Crystal, Symmetry, Case, Method, Remark, Result
reaction Ir(cod)(Cp)* + H* → Ir(cod)* + CpH* on Ir(100), -, "cod: 1,5-cyclooctadiene", harmonic transition-state theory on r²SCAN+rVV10//rev-vdW-DF2, "the same calculation in rev-vdW-DF2 missed its lab check on barriers; the path may rise further; only an estimate, as no saddle converged", "log10 of the forward rate constant in s⁻¹ (200 °C, per site at unit coverages) 8.0; log10 of the forward rate constant in s⁻¹ (300 °C, per site at unit coverages) 8.7; log10 of the forward rate constant in s⁻¹ (400 °C, per site at unit coverages) 9.3; log10 of the backward rate constant in s⁻¹ (300 °C, per site at unit coverages) -18.5"
reconstructed OH-terminated amorphous InGaZnO₄ after substitution of OH by F at an areal density of 6.9 nm⁻², -, "recoil ejection of GaF from the surface, kick along the outward normal to the group GaF as a whole with ligands that it shared with its neighbours, which has 3 Ga-O, 1 Ga-F and 1 F-In bonds to the surface and whose Ga lies 1.70 Å below the highest atom, 1.16 nm² cell at 0 K", r²SCAN+rVV10 on r²SCAN geometries, not checked against measurements; a learned potential made the glass, frozen-atom removal energy (to take neutral GaF far away with every atom frozen) 9.67 eV
α-cristobalite SiO2(101) with 4.9 single silanols per nm², -, "C atom (in C6H16HfN2O; bonded to 3 H and N; one of 2 alike) of the adsorbed product of the step O-Hf(NEtMe)3* + O → O-HfO(NEtMe)2* + NEtMe (earlier: Hf(NEtMe)4 binds at O-H and loses NEtMe as HNEtMe), coverage 0.61 per nm²", HSE06 ΔSCF on r²SCAN+rVV10 geometries, not checked against measurements; the product may have lower forms, "core-level C 1s binding-energy shift (relative to C bonded to 3 H and N in gaseous Hf(NEtMe)4, a mean over 4 such atoms) 0.44 eV"
Mg₃CdTe₄, No. 215, "Ti at an interstitial site, chemically ordered alloy, growth conditions giving the lowest formation energy, Δμ(Ti) = -0.69 eV with respect to elemental Ti", r²SCAN+rVV10 with HSE06 band edges, a lower state may be missing; not checked against measurements, formation energy with Fermi level at valence band top (charge +2) -0.81 eV; formation energy with Fermi level at valence band top (charge +1) 0.46 eV; formation energy with Fermi level at valence band top (charge 0) 3.20 eV; formation energy with Fermi level at valence band top (charge -1) 6.07 eV; formation energy with Fermi level at valence band top (charge -2) 9.02 eV; formation energy with Fermi level at valence band top (charge -3) 12.24 eV
amorphous In-Zn oxide (In:Zn = 2:1), -, "In atom (bonded to 5 O; to 6 O without the defect; 2.48 Å from the defect) at an O vacancy (charge +2; the missing O was bonded to 3 In; nearest metals In at 2.4 Å, In at 2.5 Å, Zn at 2.8 Å, In at 3.2 Å and In at 3.4 Å)", r2SCAN meta-GGA, "not checked against measurements; a learned potential made the glass; without the cell's charged background, about 0.2 eV higher per unit of positive charge; with the core hole its sign may differ", initial-state In 1s binding-energy shift (relative to its element's mean in the defect-free film) 0.59 eV; initial-state In 1s binding-energy shift (relative to the same atom without the defect) 0.25 eV
clean GaN(101̄0), -, "O atom (in O4Ru; bonded to Ru) of reacted RuO4 (split into O3Ru (on Ga and N) and O (on Ga)), areal coverage of 1.01 per square nanometer", PBEsol ΔSCF on r²SCAN+rVV10 geometries, "its lab check passed, but had no case like this; other products may be lower; less sure, as electrons probably drifted into a level that the hole pulls down", "core-level O 1s binding energy (from the vacuum level of the adsorbate-free surface, calibrated to one measured line) 535.46 eV"
nitrogen substituting for silicon with added hydrogen close to the interface between Si₃N₄ and Si(001), -, "4.3 Å deep in Si, measured from interface 1", r2SCAN meta-GGA, one site in one model; the passivant doesn't stay bonded at the defect; this method missed its lab check, Si-H bond length (charge state 0) 1.484 Å; harmonic Si-H stretch wavenumber (charge state 0) 2211 cm-1; anharmonic Si-H stretch wavenumber (charge state 0) 2130 cm-1; harmonic Si-D stretch wavenumber (charge state 0) 1591 cm-1; anharmonic Si-D stretch wavenumber (charge state 0) 1550 cm-1
β-Si3N4(0001) with 6.0 F and 6.0 NH per nm², -, "O atom (bonded to C and Hf; accepting an H bond from N; one of 4 alike) of intact adsorbed Hf(OMe)4, coverage 0.67 per nm²", HSE06 ΔSCF on r²SCAN+rVV10 geometries, "its lab check passed, but had no case like this; at best metastable, as a reacted form is lower", "core-level O 1s binding energy (from the vacuum level of the adsorbate-free surface, calibrated to one measured line) 536.30 eV"
amorphous SiOCN with 11% H and one added Ag atom, -, "q = +1, cell-to-cell mean", DD-PBE0 on r²SCAN geometries, not checked against measurements; the glass is a bond-switching model, barrier to migrate 10 Å from its lowest site 0.95 eV
gaseous SO2F, -, name: fluorodioxosulfur, binary-encounter-Bethe (BEB) theory on G0W0 levels//ωB97X-D3(BJ), not checked against measurements, total electron-impact ionization cross section at 15 eV 0.190 Å²; total electron-impact ionization cross section at 20 eV 1.12 Å²; total electron-impact ionization cross section at 30 eV 3.15 Å²; total electron-impact ionization cross section at 50 eV 5.34 Å²; total electron-impact ionization cross section at 70 eV 6.20 Å²; total electron-impact ionization cross section at 100 eV 6.52 Å²
zinc-blende SiGe, -, "Ir dopant on a Si site, ordered compound, not a random alloy, M_tot(q = 0) = 1 μB, M_tot(q = -1) = 0 μB", HISS, the same atoms are lower as another defect; the spin is unsure; such values missed their lab check, emission width at 0 K (electron capture at charge 0) 0.11 eV; emission width at 0 K (hole capture at charge -1) 0.13 eV
gaseous InCl2(dmp), -, name: dichloro(3-dimethylaminopropyl)indium, G0W0@ωB97X-D3(BJ)//ωB97X-D3(BJ), -, "binding energy of occupied level 1 (counted from the highest, with levels of like energy grouped) 9.5 eV"